Computed values

Within G₀W₀@r2SCAN, Os$_{4}$GeSi$_{3}$ (space group #123) (start: r²SCAN) is found to have a G0W0 electron lifetime at 2 eV of 14.0 fs, an electron IMFP at 2 eV (G0W0) of 6.2 nm, a G0W0 hole lifetime at 2 eV of 22.5 fs, a hole λ$_{inel}$ (2 eV, G₀W₀) of 11.3 nm and an electron IMFP at 5 eV (G0W0) of 3.4 nm. Within G₀W₀@r2SCAN, YSc$_{3}$ (space group #63) (start: r²SCAN) is found to have a G0W0 electron lifetime at 2 eV of 3.1 fs, an electron IMFP at 2 eV (G0W0) of 0.3 nm, a G0W0 hole lifetime at 2 eV of 1.6 fs, a hole λ$_{inel}$ (2 eV, G₀W₀) of 0.7 nm and an electron IMFP at 5 eV (G0W0) of 0.2 nm. MgAl3 (space group Pm-3m) was studied in G₀W₀@r2SCAN, where its G0W0 electron lifetime at 2 eV equals 10.7 fs, its electron IMFP at 2 eV (G0W0) equals 16.3 nm, its electron IMFP at 5 eV (G0W0) equals 3.7 nm, its G0W0 hole lifetime at 2 eV equals 9.0 fs and its hole λ$_{inel}$ (2 eV, G₀W₀) equals 10.8 nm. Within G₀W₀@r2SCAN, hexagonal hafnium diboride is found to have a G0W0 electron lifetime at 2 eV of 32.7 fs, an electron IMFP at 2 eV (G0W0) of 30.1 nm and an electron IMFP at 5 eV (G0W0) of 4.0 nm. AgZn$_{3}$ (space group #59) was studied in G₀W₀@r2SCAN, where its G0W0 electron lifetime at 2 eV equals 22.7 fs, its electron IMFP at 2 eV (G0W0) equals 25.0 nm, its electron IMFP at 5 eV (G0W0) equals 5.1 nm, its G0W0 hole lifetime at 2 eV equals 14.1 fs and its hole λ$_{inel}$ (2 eV, G₀W₀) equals 17.2 nm. Within G₀W₀@r2SCAN, Mo$_{2}$Tc (space group #139) is found to have a G0W0 electron lifetime at 2 eV of 5.8 fs, an electron IMFP at 2 eV (G0W0) of 2.2 nm, an electron IMFP at 5 eV (G0W0) of 1.6 nm, a G0W0 hole lifetime at 2 eV of 11.4 fs and a hole λ$_{inel}$ (2 eV, G₀W₀) of 6.2 nm. YScH (space group #194) (start: r²SCAN) was studied in G₀W₀@r2SCAN, where its G0W0 electron lifetime at 2 eV equals 2.7 fs, its electron IMFP at 2 eV (G0W0) equals 0.5 nm, its G0W0 hole lifetime at 2 eV equals 1.4 fs, its hole λ$_{inel}$ (2 eV, G₀W₀) equals 0.5 nm and its electron IMFP at 5 eV (G0W0) equals 0.3 nm. Within G₀W₀@r2SCAN, Ge$_{2}$AsSe (space group #166) is found to have a G0W0 electron lifetime at 2 eV of 16.4 fs, an electron IMFP at 2 eV (G0W0) of 19.2 nm, an electron IMFP at 5 eV (G0W0) of 2.9 nm, a G0W0 hole lifetime at 2 eV of 8.8 fs and a hole λ$_{inel}$ (2 eV, G₀W₀) of 8.7 nm. Rb6PdH2 (space group C2/m) (start: r²SCAN) was studied in G₀W₀@r2SCAN, where its G0W0 electron lifetime at 2 eV equals 1.8 fs, its electron IMFP at 2 eV (G0W0) equals 0.6 nm and its electron IMFP at 5 eV (G0W0) equals 0.2 nm. NiAs-type ScTe (space group P63/mmc) was studied in G₀W₀@r2SCAN, where its G0W0 electron lifetime at 2 eV equals 1.6 fs, its electron IMFP at 2 eV (G0W0) equals 0.4 nm, its electron IMFP at 5 eV (G0W0) equals 0.6 nm, its G0W0 hole lifetime at 2 eV equals 15.8 fs and its hole λ$_{inel}$ (2 eV, G₀W₀) equals 7.4 nm. Ag$_{3}$Au$_{3}$In (space group #40) (start: r²SCAN) was studied in G₀W₀@r2SCAN, where its G0W0 electron lifetime at 2 eV equals 13.9 fs, its electron IMFP at 2 eV (G0W0) equals 12.9 nm, its G0W0 hole lifetime at 2 eV equals 16.5 fs, its hole λ$_{inel}$ (2 eV, G₀W₀) equals 12.8 nm and its electron IMFP at 5 eV (G0W0) equals 3.3 nm. TlTiS$_{2}$ (space group #194) (start: r²SCAN) was studied in G₀W₀@r2SCAN, where its G0W0 electron lifetime at 2 eV equals 2.0 fs, its electron IMFP at 2 eV (G0W0) equals 0.8 nm, its G0W0 hole lifetime at 2 eV equals 9.0 fs, its hole λ$_{inel}$ (2 eV, G₀W₀) equals 3.7 nm and its electron IMFP at 5 eV (G0W0) equals 0.8 nm. Within G₀W₀@r2SCAN, Li$_{3}$Pt$_{2}$In$_{3}$ (space group #115) is found to have a G0W0 electron lifetime at 2 eV of 9.6 fs, an electron IMFP at 2 eV (G0W0) of 8.3 nm, an electron IMFP at 5 eV (G0W0) of 2.0 nm, a G0W0 hole lifetime at 2 eV of 7.5 fs and a hole λ$_{inel}$ (2 eV, G₀W₀) of 4.5 nm. ZrAg$_{2}$ (space group #191) was studied in G₀W₀@r2SCAN, where its G0W0 electron lifetime at 2 eV equals 5.9 fs, its electron IMFP at 2 eV (G0W0) equals 2.3 nm, its electron IMFP at 5 eV (G0W0) equals 0.7 nm, its G0W0 hole lifetime at 2 eV equals 4.4 fs and its hole λ$_{inel}$ (2 eV, G₀W₀) equals 3.2 nm. CdIn$_{2}$Sn (space group #123) was studied in G₀W₀@r2SCAN, where its G0W0 electron lifetime at 2 eV equals 11.6 fs, its electron IMFP at 2 eV (G0W0) equals 16.3 nm, its electron IMFP at 5 eV (G0W0) equals 3.0 nm, its G0W0 hole lifetime at 2 eV equals 9.2 fs and its hole λ$_{inel}$ (2 eV, G₀W₀) equals 11.3 nm. Ir$_{2}$Ga$_{3}$ (space group #164) was studied in G₀W₀@r2SCAN, where its G0W0 electron lifetime at 2 eV equals 8.5 fs, its electron IMFP at 2 eV (G0W0) equals 6.5 nm, its electron IMFP at 5 eV (G0W0) equals 2.5 nm, its G0W0 hole lifetime at 2 eV equals 4.9 fs and its hole λ$_{inel}$ (2 eV, G₀W₀) equals 1.3 nm. YAu$_{2}$ (space group #139) was studied in G₀W₀@r2SCAN, where its G0W0 electron lifetime at 2 eV equals 13.2 fs, its electron IMFP at 2 eV (G0W0) equals 6.1 nm, its electron IMFP at 5 eV (G0W0) equals 0.8 nm, its G0W0 hole lifetime at 2 eV equals 10.1 fs and its hole λ$_{inel}$ (2 eV, G₀W₀) equals 6.6 nm. Within G₀W₀@r2SCAN, In$_{4}$S$_{5}$ (space group #87) (start: r²SCAN) is found to have a G0W0 electron lifetime at 2 eV of 4.2 fs, an electron IMFP at 2 eV (G0W0) of 2.2 nm, a G0W0 hole lifetime at 2 eV of 20.2 fs, a hole λ$_{inel}$ (2 eV, G₀W₀) of 3.0 nm and an electron IMFP at 5 eV (G0W0) of 1.3 nm. Fe$_{2}$Pd (space group #123) (start: r²SCAN) was studied in G₀W₀@r2SCAN, where its G0W0 electron lifetime at 2 eV equals 2.6 fs, its electron IMFP at 2 eV (G0W0) equals 0.9 nm, its G0W0 hole lifetime at 2 eV equals 6.9 fs, its hole λ$_{inel}$ (2 eV, G₀W₀) equals 1.4 nm, its electron IMFP at 5 eV (G0W0) equals 1.0 nm and its G₀W₀ majority-to-minority electron IMFP ratio λ↑/λ↓ at 2 eV equals 33.8. SrTl$_{4}$Te (space group #63) (start: r²SCAN) was studied in G₀W₀@r2SCAN, where its G0W0 electron lifetime at 2 eV equals 8.7 fs, its electron IMFP at 2 eV (G0W0) equals 6.2 nm, its G0W0 hole lifetime at 2 eV equals 14.6 fs, its hole λ$_{inel}$ (2 eV, G₀W₀) equals 5.0 nm and its electron IMFP at 5 eV (G0W0) equals 1.5 nm. Within G₀W₀@r2SCAN, TaAu$_{3}$ (space group #139) is found to have a G0W0 electron lifetime at 2 eV of 4.1 fs, an electron IMFP at 2 eV (G0W0) of 2.2 nm, an electron IMFP at 5 eV (G0W0) of 1.2 nm, a G0W0 hole lifetime at 2 eV of 7.5 fs and a hole λ$_{inel}$ (2 eV, G₀W₀) of 5.4 nm. Sc$_{3}$S$_{4}$ (space group #12) (start: r²SCAN) was studied in G₀W₀@r2SCAN, where its G0W0 electron lifetime at 2 eV equals 1.9 fs, its electron IMFP at 2 eV (G0W0) equals 0.3 nm and its electron IMFP at 5 eV (G0W0) equals 0.7 nm. SrCu$_{4}$As$_{3}$ (space group #123) (start: r²SCAN) was studied in G₀W₀@r2SCAN, where its G0W0 electron lifetime at 2 eV equals 10.2 fs, its electron IMFP at 2 eV (G0W0) equals 6.3 nm, its G0W0 hole lifetime at 2 eV equals 6.5 fs, its hole λ$_{inel}$ (2 eV, G₀W₀) equals 1.8 nm and its electron IMFP at 5 eV (G0W0) equals 2.0 nm. Within G₀W₀@r2SCAN, calcium digermanide (CaGe$_{2}$) (space group #164) is found to have a G0W0 electron lifetime at 2 eV of 12.5 fs, an electron IMFP at 2 eV (G0W0) of 6.5 nm, an electron IMFP at 5 eV (G0W0) of 1.1 nm, a G0W0 hole lifetime at 2 eV of 12.7 fs and a hole λ$_{inel}$ (2 eV, G₀W₀) of 7.7 nm. MAX-phase V$_{2}$GeC was studied in G₀W₀@r2SCAN, where its G0W0 electron lifetime at 2 eV equals 3.0 fs, its electron IMFP at 2 eV (G0W0) equals 0.8 nm, its electron IMFP at 5 eV (G0W0) equals 0.5 nm, its G0W0 hole lifetime at 2 eV equals 5.0 fs and its hole λ$_{inel}$ (2 eV, G₀W₀) equals 2.2 nm. Within G₀W₀@r2SCAN, IrZn$_{2}$ (space group #63) (start: r²SCAN) is found to have a G0W0 electron lifetime at 2 eV of 12.2 fs, an electron IMFP at 2 eV (G0W0) of 8.5 nm, a G0W0 hole lifetime at 2 eV of 5.7 fs, a hole λ$_{inel}$ (2 eV, G₀W₀) of 1.4 nm and an electron IMFP at 5 eV (G0W0) of 2.5 nm. V$_{5}$Ge$_{3}$N (space group #193) (start: r²SCAN) was studied in G₀W₀@r2SCAN, where its G0W0 electron lifetime at 2 eV equals 3.2 fs, its electron IMFP at 2 eV (G0W0) equals 0.3 nm, its G0W0 hole lifetime at 2 eV equals 4.5 fs, its hole λ$_{inel}$ (2 eV, G₀W₀) equals 0.7 nm and its electron IMFP at 5 eV (G0W0) equals 0.3 nm. PtSi$_{2}$ (space group #123) was studied in G₀W₀@r2SCAN, where its G0W0 electron lifetime at 2 eV equals 8.3 fs, its electron IMFP at 2 eV (G0W0) equals 8.3 nm, its electron IMFP at 5 eV (G0W0) equals 2.3 nm, its G0W0 hole lifetime at 2 eV equals 14.6 fs and its hole λ$_{inel}$ (2 eV, G₀W₀) equals 7.1 nm. Within G₀W₀@r2SCAN, Sb$_{5}$Te$_{4}$ (space group #164) (start: r²SCAN) is found to have a G0W0 electron lifetime at 2 eV of 8.4 fs, an electron IMFP at 2 eV (G0W0) of 6.6 nm, a G0W0 hole lifetime at 2 eV of 13.2 fs, a hole λ$_{inel}$ (2 eV, G₀W₀) of 10.7 nm and an electron IMFP at 5 eV (G0W0) of 2.2 nm. Within G₀W₀@r2SCAN, CoGe2 (space group Fm-3m) is found to have a G0W0 electron lifetime at 2 eV of 10.5 fs, an electron IMFP at 2 eV (G0W0) of 6.9 nm, an electron IMFP at 5 eV (G0W0) of 3.1 nm, a G0W0 hole lifetime at 2 eV of 3.0 fs and a hole λ$_{inel}$ (2 eV, G₀W₀) of 1.2 nm. GaSn2Ge2 (space group I41/amd) was studied in G₀W₀@r2SCAN, where its G0W0 electron lifetime at 2 eV equals 27.6 fs, its electron IMFP at 2 eV (G0W0) equals 17.8 nm, its electron IMFP at 5 eV (G0W0) equals 1.8 nm, its G0W0 hole lifetime at 2 eV equals 2.9 fs and its hole λ$_{inel}$ (2 eV, G₀W₀) equals 1.6 nm. Within G₀W₀@r2SCAN, Ti6CoBi2 (space group P-62m) (start: r²SCAN) is found to have a G0W0 electron lifetime at 2 eV of 3.5 fs, an electron IMFP at 2 eV (G0W0) of 0.5 nm, a G0W0 hole lifetime at 2 eV of 4.2 fs, a hole λ$_{inel}$ (2 eV, G₀W₀) of 0.8 nm and an electron IMFP at 5 eV (G0W0) of 0.3 nm.